Q: What does r²SCAN shifted to the HSE06 gap give for monoclinic WYN3 [C2/c]?
A: The optical absorption edge at 1 μm⁻¹ (direct transitions only) is 3.56 eV, the computed blueshift of the absorption onset from the bandgap is 0.17 eV, the optical absorption edge at 10 μm⁻¹ (direct transitions only) is 3.68 eV, the direct optical absorption coefficient α at λ = 589 nm is 0.00 per μm and the ideal PCE at 0.5 μm absorber thickness (direct transitions only) is 1.0 %.

Q: What does r²SCAN give for cubic TaCuSr2O6 [Fm-3m]?
A: The ΔE to next VB (same spin) is 0.00 eV.

Q: What does r²SCAN+rVV10 give for AgBSe2 [P-1]?
A: The distance to the convex hull is 126 meV atom⁻¹, the atomisation energy per atom is 3.76 eV per atom and the calculated density is 4.98 g/cm^3.

Task: estimate the r²SCAN result for BaSr2RhO6 [P21/c].
Answer: mean atomic volume 15.5 Å^3/atom

Task: estimate the r²SCAN+rVV10 result for triclinic C10H8O4 [P-1].
Answer: electron effective mass mn* (density of states) 2.3 m_e, CB effective density of states at room temperature 9e+19 cm⁻³, splitting between the lowest and second-lowest conduction bands 0.51 eV, mh 4.4 m_e, valence band DOS mass 5.7 m_e and effective density of states for holes at room temperature 3.5e+20 cm⁻³

Q: What does r²SCAN give for trigonal PdAgAsO6 [P-31c]?
A: The distance to the convex hull is 92 meV atom⁻¹, the atomisation energy per atom is 3.61 eV per atom and the calculated density is 6.47 g/cm^3.

Task: estimate the r²SCAN result for tetragonal Rh5Fe2W [I4/mmm].
Answer: computed VBM–CBM gap 0.00 eV

Q: What does r²SCAN+rVV10 give for monoclinic HgCu2I2Cl2 [P2]?
A: The ΔEf is -0.46 eV per atom.

Q: What does r²SCAN+rVV10 give for tetragonal ScSr2O3Br [P4/nmm]?
A: The electron effective mass is 0.59 m_e.

Task: estimate the r²SCAN result for Eu2InSbO7 [Imma].
Answer: electron effective mass mn* (density of states) 5.1 m_e, CB effective density of states at room temperature 2.9e+20 cm⁻³, energy distance to the next-lowest conduction band with the same spin orientation 0.08 eV, separation between the spin-up and spin-down conduction band minima 2.69 eV, mh 3.3 m_e and valence band DOS mass 2.6 m_e

Q: What does r²SCAN give for monoclinic RuSc3C4 [C2/m]?
A: The ρ × λ (worst axis) is 59.1 ×10⁻¹⁶ Ω m².

Task: estimate the r²SCAN+rVV10 result for rhombohedral CdTl2GeBr6 [R3].
Answer: electron effective mass 0.37 m_e